Computed values

Within PBEsol ΔSCF on r2SCAN+rVV10 geometries, a Si atom (in Cl3Si; bonded to 3 Cl, and to Si of the surface) of reacted SiCl4 (split into Cl3Si (on Si) and Cl (on Si)) on bare Si(100), with buckled dimers (p(2×2)) (coverage 0.85 per nm²) (remark: its lab check passed, but had no case like this; other products may be lower) is found to have a binding energy E_b of the silicon 2p3/2 level with respect to the vacuum level of the surface without adsorbates (calibrated to one measured line) of 107.17 eV and a ΔE_B(Si 2p3/2) relative to the substrate line of 2.83 eV.
A surface Si atom (bonded to 3 O, and to C of the adsorbate; 3.5 Å below the adsorbate-free surface's top heavy atom) beside reacted AlMe2(OiPr) (split into C4H10AlO (on O) and CH3 (on Si)) on non-crystalline SiO2 carrying 4.1 OH per nm² of surface (surface coverage 0.69 nm⁻²) was studied in HSE06 ΔSCF on r2SCAN+rVV10 geometries (remark: its lab check passed, but had no case like this; one small patch, and a learned potential made the glass; the surface is metastable, as it has a lower form; other products may be lower), where its binding energy E_b of the silicon 2p3/2 level with respect to the vacuum level of the surface without adsorbates (calibrated to one measured line) equals 108.24 eV and its ΔE_B(Si 2p3/2) relative to the substrate line equals -0.67 eV.